First-principles data

Formula & Space group & System & Theory & N(E) within ~0.2 eV of E$_F$ [states/eV per atom] \\
\hline
Cu$_7$Sn$_3$ & C2/m, no. 12 & ε_[001] = +3%, uniaxial & DFT (LDA) & 0.308 \\
Ru2Si & P-62m & - & DFT-r2SCAN & 1.182 \\